compound	system	functional	remark	final-state Si–O bond length (new bond) [Å]
amorphous SiO<sub>2</sub> surface with 4.1 OH groups per square nanometer	reaction O-H* + SiMe4 → O-SiMe3* + CH4 (first ligand exchange), 1.45 nm² cell	r2SCAN+rVV10	one patch of a glass that a learned potential made; the reference surface relaxed to a lower form	1.69